Calculated properties

Li2RhGa [F-43m], -2.4% biaxial strain in the (001) plane; N12 (remark: doubtful); energy relative to the unstrained structure 4.689 meV atom⁻¹
copper mercury aluminum selenide (CuHg2AlSe4) [Cm], +1% uniaxial strain along [001]; SG4; energy relative to the unstrained structure 0.321 meV atom⁻¹; applied uniaxial stress (σ > 0 for tension) 0.447 GPa
InAl3PAs3 [Pmm2], -2.4% uniaxial strain along [001], other dimensions held; r2SCAN meta-GGA; energy relative to the unstrained structure 4.769 meV atom⁻¹; applied uniaxial stress (σ > 0 for tension) -2.706 GPa
LaAgIn5 intermetallic [P4/mmm], -0.75% biaxial strain in the (001) plane; PET-MAD-S 1.6 (machine-learned potential); energy relative to the unstrained structure 0.511 meV atom⁻¹; average in-plane stress (tensile positive) -0.421 GPa
magnesium beryllium selenide (MgBe3Se4) [P-43m], +3% biaxial strain in the (001) plane; PET-OMat-S (machine-learned potential); energy relative to the unstrained structure 10.52 meV atom⁻¹; average in-plane stress (tensile positive) 2.768 GPa
HfSi4C4Sn [Cm], +1.5% biaxial strain in the (001) plane; r2SCAN meta-GGA; energy relative to the unstrained structure 5.633 meV atom⁻¹; average in-plane stress (tensile positive) 4.298 GPa
Fe2CoMn3 intermetallic [P2/m], -1.5% biaxial strain in the (010) plane, other dimensions held; CHGNet 0.3.0 (machine-learned potential); energy relative to the unstrained structure 6.465 meV atom⁻¹; average in-plane stress (tensile positive) -6.870 GPa
VS (vanadium monosulfide) [Pnma], -0.8% uniaxial strain along [100]; SevenNet-l3i5 (machine-learned potential); energy relative to the unstrained structure 0.365 meV atom⁻¹; applied uniaxial stress (σ > 0 for tension) -1.079 GPa
MgLa2GeO6 [R-3], -3% biaxial strain in the (0001) plane; HSE06 hybrid DFT (remark: doubtful: two programs disagree under PBEsol); energy relative to the unstrained structure 25.60 meV atom⁻¹
Pt4CuZn3 intermetallic [I4/mmm], -3% biaxial strain in the (110) plane; PET-OMat-S (machine-learned potential); energy relative to the unstrained structure 21.86 meV atom⁻¹; average in-plane stress (tensile positive) -8.074 GPa
KCoF3 [P4/mmm], +0.75% uniaxial strain along [001]; SevenNet-l3i5 (machine-learned potential); energy relative to the unstrained structure 0.232 meV atom⁻¹; applied uniaxial stress (σ > 0 for tension) 0.707 GPa
C3Si [Pmma], +1.5% biaxial strain in the (001) plane; Tersoff (force field) (remark: doubtful: it relaxed to a cell whose proportions differ from the given one's by over 8%); energy relative to the unstrained structure 54.35 meV atom⁻¹; average in-plane stress (tensile positive) 43.03 GPa
Au2InBi2 intermetallic [P2_1/m], +0.8% biaxial strain in the (100) plane; SevenNet-0 (machine-learned potential) (remark: doubtful: it relaxed to a cell whose proportions differ from the given one's by over 8%); energy relative to the unstrained structure 0.353 meV atom⁻¹; average in-plane stress (tensile positive) 0.273 GPa
Zr6CN4O [C2], +3% biaxial strain in the (001) plane; PET-OMat-S (machine-learned potential); energy relative to the unstrained structure 24.99 meV atom⁻¹; average in-plane stress (tensile positive) 10.71 GPa
scandium bismuth selenide (Sc4BiSe3) [Pmmm], +2.4% uniaxial strain along [010], other dimensions held; PET-OMat-S (machine-learned potential); energy relative to the unstrained structure 5.822 meV atom⁻¹; applied uniaxial stress (σ > 0 for tension) 3.314 GPa
Nb5Mn [P4/mmm], +1% uniaxial strain along [100]; PET-OMat-S (machine-learned potential); energy relative to the unstrained structure 0.937 meV atom⁻¹; applied uniaxial stress (σ > 0 for tension) 1.722 GPa
Mg3P2 (magnesium phosphide) [C2/m], -2.4% biaxial strain in the (001) plane; mBEEF; energy relative to the unstrained structure 10.62 meV atom⁻¹; average in-plane stress (tensile positive) -3.688 GPa
Y5Cu4Ga [P4/mmm], -1.2% uniaxial strain along [001]; PET-MAD-S 1.6 (machine-learned potential); energy relative to the unstrained structure 0.729 meV atom⁻¹; applied uniaxial stress (σ > 0 for tension) -0.945 GPa
C8H6N2O2Te4 [P-1], +3% biaxial strain in the (010) plane; r2SCAN+D3(BJ); energy relative to the unstrained structure 1.708 meV atom⁻¹; average in-plane stress (tensile positive) 0.509 GPa
In3PAs2 [Imm2], +0.8% biaxial strain in the (001) plane; DFT (PBEsol); energy relative to the unstrained structure 0.757 meV atom⁻¹; average in-plane stress (tensile positive) 0.572 GPa
Sb4Te3 [R-3m], +2.4% uniaxial strain along [0001]; r2SCAN+D3(BJ); energy relative to the unstrained structure 1.301 meV atom⁻¹; applied uniaxial stress (σ > 0 for tension) 0.540 GPa
cesium sodium telluride (Cs3NaTe4) [Immm], +1.6% uniaxial strain along [001]; r2SCAN meta-GGA; energy relative to the unstrained structure 0.809 meV atom⁻¹; applied uniaxial stress (σ > 0 for tension) 0.347 GPa
HgIn4Sb4Se [R3m], +1.6% uniaxial strain along [11-20], other dimensions held; SOGGA; energy relative to the unstrained structure 1.821 meV atom⁻¹; applied uniaxial stress (σ > 0 for tension) 1.116 GPa
C5N4 [R3c], +2.25% shear strain between [1-100] and [11-20]; r2SCAN+D3(BJ); energy relative to the unstrained structure 0.229 meV atom⁻¹; shear stress τ 0.225 GPa